Calculated properties

At the OFR2 level, a neutral Ca vacancy (10-fold site) in Ca2Zn2As3 (P-1) (28-atom cell, from the pure elements) (remark: doubtful: it includes the strain energy of another functional's geometry) shows a formation energy of 3.91 eV.

At the hybrid DFT (HSE06) level, a neutral C-on-N antisite defect (site 1 of 2) in Hf₅ZrC₄N₂ (P3m1) (relative to the pure elements, supercell of 48 atoms) (remark: doubtful: it includes the strain energy of another functional's geometry) shows a formation energy of 1.60 eV.